Calculated properties

With DFT (r2SCAN), we obtain for ZrCuAl (space group Imma, #74) a net magnetization of 0.35 μB/atom.